First-principles data

1. orthorhombic PdNiGeSi in Pmc2<sub>1</sub>, (010)-oriented surface, film 17.8 angstroms in thickness: PBE density of states N(E) averaged over approximately E<sub>F</sub> ± 0.2 eV 0.403 states/eV per atom
2. MoTe4Br in P-1: PBE (remark: doubtful: it includes the strain energy of another functional's geometry) formation energy per atom -0.28 eV/atom
3. face-centered cubic Au, neutral carbon interstitial, supercell size: 27 atoms, reference: pure elements: BLYP (remark: doubtful: it includes the strain energy of another functional's geometry) formation enthalpy 5.62 eV
4. roquesite (CuInS<sub>2</sub>), (110)-oriented surface, film 3.9 angstroms in thickness: PBEsol+D3 IP 5.49 eV; vs experiment: CuInS2 (I-42d): ionisation energy 5.05 eV
5. monoclinic WMo<sub>2</sub>S<sub>3</sub>Se<sub>3</sub> in Cm: PBE+D3(BJ) formation energy per atom -0.82 eV/atom
6. antifluorite Li2S in Fm-3m, (110) surface, 8.1 Å film: r²SCAN average nearest-neighbour interatomic distance 2.394 Å, distance between the top and bottom atomic planes of the slab 5.910 Å
7. trigonal NbWS<sub>2</sub>Se<sub>2</sub> in P3m1, neutral selenium vacancy (next to 3 W), supercell size: 24 atoms, reference: pure elements: PBEsol (remark: doubtful: it includes the strain energy of another functional's geometry) formation enthalpy 3.27 eV
8. Tl3Br2I in P-6m2: PBEsol unit-cell edge length a 4.533 Å, c-axis lattice parameter 12.36 Å, ρ<sub>calc</sub> 6.793 g/cc, average nearest-neighbour interatomic distance 3.303 Å, minimum interatomic distance 3.275 Å
9. cubic MgO in Fm-3m, (110)-oriented surface, film 8.9 angstroms in thickness: HSE06@PBE EA 2.33 eV; vs experiment: MgO (Fm-3m): electron affinity 1 eV
10. orthorhombic IrSbS in Pmn2<sub>1</sub>, (110)-oriented surface, film 12.1 angstroms in thickness: LDA EA 4.83 eV
11. O3-type NaCrS<sub>2</sub>, (11-20)-oriented surface, film 7.1 angstroms in thickness: r²SCAN EA 4.05 eV
12. orthorhombic WMoSe<sub>4</sub> in Pmma, 2D slab, 2L: optB88-vdW hole conductivity effective mass (directional harmonic mean) 1.292 m₀
13. ilmenite NiTiO<sub>3</sub> in R-3, (0001)-oriented surface, film 9.2 angstroms in thickness: r²SCAN net magnetization 0.40 μB per atom
14. Ga3AlP2As2 in Cm, (010) surface, 5.9 Å film: PBEsol surface energy 0.85 J m⁻²
15. rhombohedral CoAuTl<sub>2</sub>Al<sub>2</sub> in R-3m, (11-20)-oriented surface, film 4.2 angstroms in thickness: r²SCAN work function φ 4.30 eV
16. PdZnAl4 in I422, (100) surface, 9.3 Å film: LDA (remark: doubtful: it includes the strain energy of another functional's geometry) surface energy 1.21 J m⁻²